First-principles data

[r2SCAN+rVV10] BaMg2As2 (0001) with a hexagonal YSi2 (11-20) overlayer: shortest nearest-neighbor distance across the interface = 2.76 Å, interface dipole potential = 0.41 eV
[r2SCAN meta-GGA] NbPd3 in contact with GaN (10-10): γ_int = 1.23 J m-2
[r2SCAN meta-GGA] 4H-SiC/a-Si0.9Al0.1O0.78N0.78 interface (remark: a learned potential made the glass): gate dielectric density = 2.574 g cm⁻³, ε_∞ of the gate dielectric = 2.956
[r2SCAN+rVV10 with HSE06 band edges] Cu (001) in contact with Hf-terminated orthorhombic perovskite-type SrHfO3 (010): Schottky barrier height for electrons = 2.39 eV
[r2SCAN+rVV10] monolayer WSi2N4 on Os(0001): W_ad (unrelaxed) = 0.446 J m-2, monolayer–substrate separation = 3.443 Å, contact work function = 5.396 eV, vacuum level shift on adding the 2D layer = -0.920 eV
[r2SCAN meta-GGA] CuAl on SiGe(110): γ_int = 1.20 J m-2
[r2SCAN with HSE06 band edges] PdSn in contact with CdTe (001) (remark: this method failed its lab check): Schottky barrier height for electrons = 0.47 eV, Schottky barrier height for holes = 0.77 eV
[r2SCAN+rVV10 with HSE06 band edges] YF3 (101)/La2O2S (0001) junction: valence band offset E_v(YF3) − E_v(La2O2S) = -3.98 eV, conduction band offset E_c(YF3) − E_c(La2O2S) = 2.25 eV
[r2SCAN+rVV10 with HSE06 band edges] NiSi (001) on a ScTaO4 (010) substrate (remark: this method failed a lab check: a barrier's change between two metals on one substrate): Schottky barrier height for electrons = 0.61 eV, Schottky barrier height for holes = 5.19 eV
[r2SCAN+rVV10] MgNb2O6 (010) with a Mo5Si3 (110) overlayer: shortest nearest-neighbor distance across the interface = 1.74 Å, interface dipole potential = 0.15 eV
[r2SCAN with HSE06 band edges] NbAl3 in contact with AlGaN2 (0001) (remark: this method failed its lab check): Schottky barrier height for electrons = 1.50 eV, Schottky barrier height for holes = 2.68 eV
[r2SCAN+rVV10 with HSE06 band edges] monolayer MoS2 on VS2 (remark: this method failed a lab check: a barrier's change between two contacts, against spectra): Schottky barrier height for electrons = 1.319 eV, Schottky barrier height for holes = 0.759 eV
[r2SCAN meta-GGA] PtSb on 6H-SiC(000-1): γ_int = 0.87 J m-2
[r2SCAN meta-GGA] CoGa3 in contact with InP (100): γ_int = 0.81 J m-2
[r2SCAN meta-GGA] TiSb2 in contact with InGaAs2 (001): γ_int = 0.72 J m-2
[r2SCAN+rVV10 with HSE06 band edges] NbAu2 (11-20) on a SnSb2Te4 (0001) substrate (remark: this method failed a lab check: a barrier's change between two metals on one substrate): Schottky barrier height for electrons = -0.04 eV, Schottky barrier height for holes = 0.26 eV